Computed values

PET-MAD-S 1.6 (machine-learned potential) run on cubic strontium titanium trioxide, La(Sr), substituted fraction x = 1/8 finished: substitutional energy = -1.1 eV
LDA run on hexagonal TaSiC₂ in P6₃mc, no. 186, In(Si), substituted fraction x = 1/8 (remark: doubtful: it includes the strain energy of another functional's geometry) finished: substitutional energy = 1.8 eV
PBEsol run on tetragonal Sr₂TiFeO₆ in P4/mmm, no. 123, Sn(Ti), substituted fraction x = 1/4 finished: substitutional energy = 5.2 eV
PET-MAD-S 1.6 (machine-learned potential) run on CaMgHf2P4 in P4/mmm, In substituting for Mg, 1 in 8 finished: substitutional energy = 1.4 eV